Simulation summary

Within RPBE, BaSiO₃ [Amm2] (under biaxial strain of +2% in the (001) plane) is found to have a V/N of 14 A^3/atom.
LaY [R3m] (under biaxial strain of -1.5% in the (0001) plane) was studied in r2SCAN, where its a-axis lattice constant equals 3.648 Å, its c equals 53.66 Å, its ρ equals 5.505 g/cm³, its mean nearest-neighbour distance equals 3.608 Å, its minimum distance from La to its nearest neighbors equals 3.623 Å and its longest La bond length in the first coordination shell equals 3.769 Å.
Within PBEsol, Mg2CdZnS4 [P4mm] (at 1.5 GPa) is found to have an a-axis lattice constant of 3.665 Å, a c of 10.36 Å, a ρ of 4.231 g/cm³, a mean nearest-neighbour distance of 2.539 Å, a minimum distance from Zn to its nearest neighbors of 2.490 Å and a longest Zn bond length in the first coordination shell of 2.592 Å.
GeZrO₃ [Amm2] (using the GeSnO₃ cell parameters) was studied in r2SCAN, where its calculated VBM–CBM gap equals 2.8 eV.